First-principles data

| Compound | Functional | Remark | 0 K bond dissociation energy [eV] |
|---|---|---|---|
| gas-phase dissociation YCl3(NMe3) → YCl2(NMe3) + Cl | PBE0-D3(BJ)//ωB97X-D3(BJ) | not checked against measurements | 5.67 |
| gas-phase dissociation Pd(MeCp)(allyl) → Pd(MeCp) + allyl | r2SCAN-D4//ωB97X-D3(BJ) | not checked against measurements | 3.11 |